Calculated properties

According to r2SCAN+rVV10, an antimony-on-silicon substitution in full-Heusler MnCo$_2$Si (substitution level 1/8) has a DOS near E$_F$ (about ±0.4 eV) of 0.285 states/eV per atom, a near-E$_F$ spin polarization of 86.91 %, a total magnetic moment per cell of 41 Bohr magnetons and a largest local magnetic moment (spin contribution) of 3.249 Bohr magnetons.
According to HSE06 hybrid DFT, fcc Fe in Fm-3m has a DOS near E$_F$ (about ±0.4 eV) of 0.557 states/eV per atom, a near-E$_F$ spin polarization of -61.08 % and a largest local magnetic moment (spin contribution) of 3.091 Bohr magnetons. In the lab, it shows an ordered moment of 0.7 μB (fcc, for Fe, metastable fcc phase).
At the HSE06 hybrid DFT level, a neutral niobium antisite on the titanium site in tetragonal TiNb$_4$C$_4$ in I4/m (36-atom host supercell) shows a DOS near E$_F$ (about ±0.4 eV) of 0.331 states/eV per atom.
At the HSE12s level, Au substituting for Rh (site 1 of 3) in Zr3MoRh2 in P-3m1 (1 in 12) shows a DOS near E$_F$ (about ±0.4 eV) of 0.450 states/eV per atom.